Simulation summary

MACE-MPA-0 (machine-learned potential) predicts that MgCd3Hf4N8 in C2, monoclinic has an enthalpy of formation of -0.95 eV atom⁻¹. PET-OMat-S (machine-learned potential) predicts that NbPd2Al in P4/mmm, tetragonal has an enthalpy of formation of -0.61 eV atom⁻¹. r²SCAN predicts that TaWV2S8 in P3m1, trigonal (remark: doubtful: it includes the strain energy of another functional's geometry) has an enthalpy of formation of -1.05 eV atom⁻¹. LAK gives Cr3Al in Pm-3n an enthalpy of formation of 0.36 eV atom⁻¹.